Calculated properties

| Crystal | Symmetry | System | Theory | Computed E_gap [eV] | experiment |
|---|---|---|---|---|---|
| rhombohedral Al5N3As2 | No. 160 | - | HSE06 hybrid DFT | 0.00 | - |
| hexagonal ordered Zr0.5Ti0.5N | No. 187 | - | DFT-LDA | 0.00 | - |
| orthorhombic Al5Hf | No. 65 | ε = +2% along [001], all other strain components zero | r2SCAN meta-GGA | 0.00 | - |
| tetragonal AgCuCs2Po2 | No. 115 | - | PBEsol0 | 1.53 | - |
| Be2SnPbSb4 | I-4 | - | DFT (PBEsol) | 0.00 | - |
| monoclinic YAcNa2Te2S2 | No. 10 | - | r2SCAN meta-GGA | 1.98 | - |
| rhombohedral PtMnO3 | No. 148 | - | HSE06 hybrid DFT | 2.97 | - |
| tetragonal CaSiN2 | No. 122 | - | HSE06 hybrid DFT | 5.40 | CaSiN2 (orthorhombic, Pbca): optical gap 4.16 eV (powder, diffuse reflection spectrum) |
| MgCd4SeS4 | I-4 | - | HSE06 hybrid DFT | 2.36 | - |
| tetragonal NaRbSe | No. 129 | - | r2SCAN+D4 | 2.60 | - |
| orthorhombic ordered CaS0.25Se0.75 | No. 65 | biaxially strained by -2.4% in the (001) plane | DD-RSH-CAM | 3.46 | - |
| tetragonal GaAgS2 | - | biaxially strained by -1.5% in the (001) plane | GLLB-SC | 2.31 | unstrained GaAgS2 (I-42d): band gap 2.75 eV (298 K) |